Calculated properties

We ran r2SCAN meta-GGA on the recoil ejection of H from the surface of Si(111), with one H on each top Si atom, then modified (added HF: 3.5 per nm²) (kick along the outward normal to the H atom, which has 1 H-Si bond to the surface and is outermost, 1.15 nm² cell at 0 K) (remark: Bader's method divides the host's own bonds unreliably) and found that its average QTAIM charge of the Si atoms directly bonded to it before the impulse is 2.04 e.